Computed values

the reaction H2O* → OH* + H* on Ir(111) by RPBE//rev-vdW-DF2 => activation energy from the adsorbed reactant 0.87 eV, E_TS − E(gas-phase reactant) 0.79 eV
cubic carbon in Fd-3m, [100] tensile test at a constant confining pressure of 8 GPa, other stresses relaxed, stress and strain measured from the hydrostatically compressed state by r²SCAN => true stress at 30% elongation 219.2 GPa, true stress at 32.5% elongation 225.0 GPa, true stress at 35% elongation 229.1 GPa, true stress at 37.5% elongation 231.1 GPa, true stress at 40% elongation 229.6 GPa, true stress at 42.5% elongation 226.7 GPa
diamond-cubic germanium, H_i by DD-RSH-CAM (remark: an unsure finite-size correction; spin-orbit coupling matters here, and is left out; this method missed its lab check) => (−/+) CTL above the VBM 0.35 eV, (−/+) CTL below the CBM 0.37 eV
amorphous indium gallium zinc oxide (In:Ga:Zn = 5:1:3 in atomic ratio) with interstitial hydrogen by HSE06 (relaxed in HSE06) (remark: a learned potential made the glass; not checked against measurements; the RPA puts such levels lower in energy) => between-sample standard deviation of the +1/-1 thermodynamic transition level, with each charge state at its energetically most favorable site and the -1 state restricted to the hydride 0.16 eV
Co on Pd(100) in pseudomorphic registry by r2SCAN+rVV10 (remark: this method missed its lab check on wetting; the slab's magnetism may be an artefact; the reference is hcp Co, though this method puts fcc lower) => wetting energy per atom for monolayer 1 (relative to unstrained bulk metal, negative if wetting is favorable) 0.29 eV, per-atom energy of added monolayer 2 with the unstrained bulk metal as zero 0.00 eV, per-atom energy of added monolayer 3 with the unstrained bulk metal as zero 0.05 eV, energy per unit area to cover the bare substrate with one monolayer taken from the bulk metal 0.61 J m⁻²
gaseous Si5H8Cl4 (SMILES Cl[SiH2][Si]([SiH2]Cl)([SiH2]Cl)[SiH2]Cl), from the crystal with space group I-4, 1 formula unit per primitive cell by rev-vdW-DF2 => dipole moment μ 0.01 D, average Si–Cl bond length 2.078 Å, mean Si-Si bond length 2.344 Å
α-cristobalite SiO2(101) with 4.9 single silanols per nm², B atom (bonded to 3 Br, and to O of the surface) of intact adsorbed BBr3, coverage 0.61 per nm² by r2SCAN on r2SCAN+rVV10 geometries => atoms-in-molecules (AIM) charge on B in the ground state 1.79 e, net Bader charge of the core-ionized boron atom, core-hole charge included 0.46 e, extra electrons in the adsorbate's Bader volumes with the core hole relative to the ground state (overestimate of charge transfer) 0.34
initially unpassivated InP(110) with chlorine adsorbed to an areal density of 10.9 atoms/nm², reaction Cl(g) → Cl(surface), surface area of 1.47 nm² per cell by r2SCAN+rVV10 (remark: this method missed its lab check on metals; a rebuilt layer, which a real surface needn't reach) => mean reaction energy between zero coverage and this coverage -3.03 eV